[GW (G0W0@PBE)] KH₂PO₃Se [Cm]: calculated minimum direct band gap = 6.618 eV
[r2SCAN meta-GGA] HgPbSeTe [R3m]: volume = 37 A^3/atom
[HSE06 hybrid DFT] Na₄SO₅ [I4]: conduction-band effective mass = 0.51 m_e
[DFT (PBEsol)] NbWOs6 [P-3m1]: theoretical density = 20.27 g/cc, mean nearest-neighbour distance = 2.685 Å, cell length a = 5.518 Å, lattice constant c = 8.810 Å, mean bond length between the Os site and its 12 nearest neighbours = 2.738 Å
[r2SCAN meta-GGA] Ag₂Te₃ [Immm]: volume = 29 A^3/atom
[rev-vdW-DF2] BiSbS₄ [P1], P1 ordering, 50% unlike pairs: volume = 24 A^3/atom
[PET-OMat-S (machine-learned potential)] Cu₂NiSn₃ [Cmmm]: isotropic shear modulus μ (Hill approximation) = 29.31 GPa, Hill-averaged Young's modulus = 79.36 GPa, Hill-averaged Poisson ratio = 0.354, aggregate compressional wave velocity VP = 4.030 km s⁻¹, polycrystalline transverse sound velocity = 1.917 km s⁻¹, θD^el = 241.4 K
[r2SCAN meta-GGA] TiMoPbC [P6₃mc]: theoretical density = 9.686 g/cc, mean nearest-neighbour distance = 2.351 Å, cell length a = 3.259 Å, lattice constant c = 13.54 Å, mean bond length between the Pb site and its 12 nearest neighbours = 3.143 Å
[DFT (PBEsol)] CoIr2PdGe4 [Pm]: theoretical density = 11.73 g/cc, mean nearest-neighbour distance = 2.418 Å, cell length a = 5.496 Å, b = 3.484 Å, lattice constant c = 6.213 Å, β (conventional cell) = 90.32 degrees
[rVV10] Ta₂Sn₂S₇Se [P3m1]: elastic stiffness coefficient c33 = 42.11 GPa, elastic stiffness coefficient c44 = 11.26 GPa, Hill-averaged Poisson ratio = 0.256
[rVV10] C₆H₄Br₂O₂Te [Pc], using the C₆H₄Br₂O₂Se cell parameters: harmonic average of the effective mass of holes over crystal directions = 1.558 m_e
[MACE-MPA-0 (machine-learned potential)] half-Heusler TiPtSn: B0 = 132 GPa